Simulation summary

r²SCAN+rVV10 gives glassy 29.7Y$_2$O$_3$-31.9SiO$_2$-15.2Lu$_2$O$_3$-23.2HfO$_2$ (mol%) (remark: a learned potential made the glass) a c$_v$ (harmonic, 100 K) of 0.158 J/g·K, a c$_v$ (harmonic, 150 K) of 0.235 J/g·K, a c$_v$ (harmonic, 200 K) of 0.294 J/g·K, a c$_v$ (harmonic, 250 K) of 0.337 J/g·K, a c$_v$ (harmonic, 300 K) of 0.369 J/g·K and a c$_v$ (harmonic, 400 K) of 0.412 J/g·K.
r²SCAN+rVV10 predicts that glassy 57.1SnO$_2$-14.3In$_2$O$_3$-28.6ZnO (mol%) (remark: a learned potential made the glass) has a c$_v$ (harmonic, 100 K) of 0.172 J/g·K, a c$_v$ (harmonic, 150 K) of 0.251 J/g·K, a c$_v$ (harmonic, 200 K) of 0.312 J/g·K, a c$_v$ (harmonic, 250 K) of 0.356 J/g·K, a c$_v$ (harmonic, 300 K) of 0.389 J/g·K and a c$_v$ (harmonic, 400 K) of 0.430 J/g·K.
r2SCAN predicts that amorphous Co63Zr14Y12Fe11 (remark: a learned potential made the glass) has a c$_v$ (harmonic, 500 K) of 0.365 J/g·K and a c$_v$ (harmonic, 600 K) of 0.368 J/g·K.
r²SCAN+rVV10 gives glassy Ge$_{46}$Ga$_{12}$As$_{11}$Se$_{31}$ (remark: a learned potential made the glass) a c$_v$ (harmonic, 100 K) of 0.222 J/g·K, a c$_v$ (harmonic, 150 K) of 0.272 J/g·K, a c$_v$ (harmonic, 200 K) of 0.296 J/g·K, a c$_v$ (harmonic, 250 K) of 0.309 J/g·K, a c$_v$ (harmonic, 300 K) of 0.316 J/g·K and a c$_v$ (harmonic, 400 K) of 0.324 J/g·K.